{"formula": "β-Si3N4", "sg": "P63/m", "case": "N self-interstitial (N(i)), charge +2, spin 1/2, about Cs symmetry, nucleus: N with 3 Si at 1.67 to 1.74 Å, 2.57 Å from the atom with the most spin", "xc": "DD-PBE0 on HSE06 geometries", "isotropic hyperfine parameter A_iso of ¹⁴N [MHz]": 10.7, "b(¹⁴N) in A∥ = a + 2b [MHz]": 4.24, "e²Qq/h (¹⁴N) [MHz]": -1.66, "site spin magnetisation (Voronoi-cell integration) [electrons]": 0.073}